When BaSrMgSb2 [Cmc21] is calculated with r2SCAN+rVV10, the electron effective mass along a is 0.15 m_0, the m_e* along c is 0.66 m_0 and the m_e*[010] is 0.77 m_0.
We ran r²SCAN on Mg14CrAl [P-6m2] and found that its Cr 3d partial density of states at the Fermi level per eV per Cr atom is 0.42 and its Al 3p partial density of states at the Fermi level per eV per Al atom is 0.45.
When ScPtCuAl [F-43m] is calculated with r²SCAN, the minimum platinum–aluminum bond distance d_min is 2.71 angstrom, the minimum scandium–copper bond distance d_min is 2.71 angstrom and the minimum scandium–platinum bond distance d_min is 2.71 angstrom.
When AuSbO3 [C2/m] is calculated with r²SCAN, the mean Bader charge on gold atoms is 0.52 e, the mean Bader charge on antimony atoms is 3.03 e and the mean Bader charge on oxygen atoms is -1.18 e.
When C12H15ClO3 [P21] is calculated with r2SCAN+rVV10, the electric field gradient V_zz at Cl is 36.7 ×10²¹ V/m², the η of the EFG at Cl is 0.06, the magnitude of C_Q(Cl) is 72.5 MHz and the Cl NQR frequency ν_NQR (highest line) is 36.3 MHz.
When Y6CuTe5 [C2/m] is calculated with r2SCAN+rVV10, the elastic tensor component C11 is 105 GPa, the elastic tensor component C12 is 30.4 GPa, the elastic tensor component C13 is 42.2 GPa, the elastic tensor component C22 is 105 GPa, the elastic tensor component C23 is 41.4 GPa and the elastic tensor component C33 is 92.4 GPa.
We ran r²SCAN on Cu8Ge2Si [Immm] and found that its heat of formation is 0.03 eV atom⁻¹.
We ran r²SCAN on CrMn2Rh [P4/mmm] and found that its volume per atom is 13.9 Å³ per atom.